Calculated properties

Ge vacancy near the SiO2/Si0.75Ge0.25(110) interface (Si0.75Ge0.25 strained to Si), z = 4.8 Å into Si0.75Ge0.25, with z = 0 at interface 1, site surrounded by 1 Ge and 3 Si nearest neighbours by HISS (remark: one site in one model; the carrier is trapped on other atoms nearby; the same calculation in HSE06 missed its lab check) → defect transition level (-1/-2) above EV of Si0.75Ge0.25 0.88 eV